First-principles data

Va_N^0 (next to 6 V) in V6WN7 (#148) (supercell size: 28 atoms, reference: pure elements) was studied in PET-OMat-S (machine-learned potential), where its formation energy equals 1.02 eV.

Within r2SCAN, Va_Ir^0 in rutile-type iridium oxide (in the oxygen-rich limit, using a cell of 24 atoms) is found to have a formation energy of 0.94 eV.

Within PBE+D3(BJ), a neutral H interstitial in trigonal Se (P3221) (27-atom cell, from the pure elements) (remark: doubtful) is found to have a formation energy of 0.77 eV.

Within MACE-MPA-0 (machine-learned potential), Va_Ti^0 in PtTiSi (#62) (supercell size: 24 atoms, reference: pure elements) is found to have a formation energy of 2.84 eV.